First-principles data

1. the reaction SiCl3I* → SiCl3* + I* on Co/Si-terminated CoSi2(110): optB88-vdW//rev-vdW-DF2 (remark: the same calculation in rev-vdW-DF2 missed its lab check) activation barrier relative to the adsorbed reactant 0.33 eV, transition-state energy referenced to the vapour-phase reactant -0.46 eV
2. initially bare W(110), after adding 14.2 F per nm², one impact of a neutral 15 eV Ar atom, incident along the normal, aimed at a point 0.1 Å from the middle of the widest gap between the top atoms, on a line that passes 1.92 Å from F 1.6 Å above the top and 1.74 Å from F 1.2 Å above the top, slab at 0 K, at the moment of the greatest force on the projectile: r²SCAN (remark: not checked against measurements; one trajectory, not a mean) system potential energy measured from that of the unperturbed target and the free projectile 10.20 eV
3. bare α-quartz SiO2(0001), closed by siloxane bridges, reaction GaMe3 → GaMe2* + Me* (dissociative adsorption), 1.44 nm² cell: HSE06-D3(BJ)//r2SCAN+rVV10 with a ωB97M-V cluster correction (remark: r2SCAN+rVV10 missed its lab check on barriers; another bond may react more easily; may be largely strain) Ea (reverse) 0.25 eV
4. hydroxylated (-111)-oriented monoclinic HfO2 surface with 2.3 × 10¹⁴ terminal and 2.3 × 10¹⁴ bridging OH per cm², band of the Hf-N stretch of NH bonded to C and Hf (mixed with the skeletal bend at CH bonded to two C; bend of NH bonded to C and Hf; the higher in wavenumber of 2 such; one mode per cell) at the reacting site after the step OH* + aniline → NHPh* + H2O, 1.3 nm² cell: r2SCAN+rVV10 (remark: not checked against measurements; the product may have lower forms) integrated IR absorption intensity per cell, polarised along the surface normal 0.0 km/mol
5. the reaction AlI3* → AlI2* + I* on Al-terminated γ-TiAl(110) precovered with 17.5 F per nm², 1.37 nm² cell: harmonic transition-state theory on optB88-vdW//rev-vdW-DF2 (remark: the same calculation in rev-vdW-DF2 missed its lab check on clean surfaces' barriers; the layer has a lower arrangement that the search missed; the surface itself rearranges; the layer rearranges into a lower form than its reference; the search may have missed a lower arrangement of the layer; may include a further rebuilding of the surface; the path may rise further; any barrier to entering the layer is left out; only an estimate, as no saddle converged; may be too fast, as any rise to the separated fragments isn't counted) common logarithm of the reaction probability per surface collision from the gas phase at 300 °C, layer blocking not included 0.0
6. a-InZnO (In:Zn = 1:3), Zn atom (bonded to 4 O; 2.46 Å from the defect) at an O vacancy (charge 0; the missing O was bonded to 1 In and 3 Zn; nearest metals Zn at 1.5 Å, Zn at 1.5 Å, In at 2.1 Å, Zn at 2.5 Å and Zn at 3.0 Å): r²SCAN (remark: not checked against measurements; a learned potential made the glass; it may ionize in a larger cell; with the core hole its sign may differ) initial-state Zn 1s core-level binding energy shift relative to the Zn average in the defect-free film 0.18 eV, Zn 1s binding energy shift in the initial-state approximation, relative to the same atom without the defect 0.38 eV
7. the reaction Pt(CH3)2(cod)* + O* → Pt(cyclo[CH2CH2CHCHCH2CHCHCH])(CH3)2* + OH* on Pt(111), cod: 1,5-cyclooctadiene: rev-vdW-DF2 C-H separation at the saddle point for the dissociating bond 1.37 angstrom, forming H-O bond distance at the TS 1.22 angstrom, ν‡ (magnitude of the imaginary frequency, fixed slab) 1128 cm^-1, q_ads(TS), net Bader charge -0.01 e, change in forward activation energy on including zero-point energy -0.17 eV
8. cubic Y2O3, Cl incorporated on the O sublattice, charge -1, spin 1, about C1 symmetry, nucleus: Cl with 4 Y at 2.54 to 2.75 Å and 2 O at 2.90 Å, part of the defect, 2.66 Å from the atom with the most spin: HSE06 (remark: the isotropic part lacks core polarization; in a test radical the isotropic part was over 25% off the all-electron value) ³⁵Cl principal hyperfine coupling constant of smallest magnitude 5.84 MHz, principal component of A(³⁵Cl) with the second-largest magnitude 5.97 MHz, largest-magnitude principal value of the ³⁵Cl hyperfine tensor 6.98 MHz
9. bilayer of H-MoSeTe (Se-Mo-Te from the bottom) in AbA AbA stacking, sites lettered from the bottom, anions in capitals: LDA (remark: not checked against measurements) energy relative to AbA BcB stacking 89.51 meV per unit cell, interlayer separation measured between the facing planes of atoms 3.954 angstrom, Δφ (electrostatic potential in vacuum, above minus below) 1290.2 mV
10. reaction C2H6* → 2 CH3* on Al/Cu-terminated θ-CuAl2(101): RPBE//rev-vdW-DF2 transition-state energy referenced to the vapour-phase reactant 2.56 eV
11. hexagonal Re (P63/mmc, No. 194), free-standing (10-11) nanofilm (thickness 2.95 nm), 28 atomic layers, both faces Re-terminated and cut 0.35 Å above the next layer, 300 K, current along [11-2-3]: r²SCAN (remark: not checked against measurements) G_ball/W (ΔEF = -0.2 eV) 30.4 G₀/nm, G_ball/W (ΔEF = -0.1 eV) 29.0 G₀/nm, G_ball/W (ΔEF = +0.1 eV) 24.6 G₀/nm, G_ball/W (ΔEF = +0.2 eV) 25.4 G₀/nm
12. clean (100)-oriented TiN surface, Al atom (in C2H6Al; bonded to 2 C, and to N and Ti of the surface) of the adsorbed product of the step AlMe3 → AlMe2* + Me*, coverage 0.86 per nm²: r2SCAN ΔSCF on r2SCAN+rVV10 geometries (remark: its lab check passed, but had no case like this; the program warned about the relaxation's electronic state; its calibration, in a metal, may not carry over; the product may have lower forms) Al 2p3/2 core-level binding energy relative to EF (calibrated against one experimental peak) 72.56 eV
13. cubic Dy2O3, Zn incorporated on the Dy sublattice, on the 8a site with 6 O neighbours at a mean 2.28 Å: r2SCAN with HSE06 band edges (remark: a lower state may be missing; a charge may not be stable; the host's gap may be too narrow; this method missed its lab check; 4f levels left out) (-/3-) level relative to the valence band maximum 5.39 eV, (-/3-) level's depth below the conduction band minimum 0.06 eV
14. H-covered GaN(0001), with one Sc atom in the nearest like top site that isn't bonded to the site, reaction H* + H* → H2(g) (recombinative desorption) at two neighbouring top atoms (Ga-H and Ga-H), H on three top atoms in four, 1.05 nm² cell: RPBE//r2SCAN+rVV10 (remark: r2SCAN+rVV10 missed its lab check on barriers; the saddle may be that of another motion) ΔE‡ (from an intermediate) 3.05 eV, activation energy of the reverse reaction starting from an intermediate 0.26 eV
15. *Si2H6 + *I → *SiH3SiH2 + *HI on ScSi(010) (Sc/Si-terminated, cell axes c < a < b): r2SCAN+rVV10//rev-vdW-DF2 (remark: not checked against measurements) ΔrE for separately adsorbed species 2.28 eV
16. gas-phase formation of MoO(CH3O)2Cl2 and HCl from MoO(CH3O)Cl3 and CH3OH by protonolysis: CCSD(T)//ωB97X-D3(BJ) (remark: the same calculation in ωB97M-V missed its lab check on activation energies; its basis overbinds saddles with such heavy atoms, so the barrier is probably too low) Δ‡H at 298 K (singlet PES, referenced to separated reactants) -3.5 kJ/mol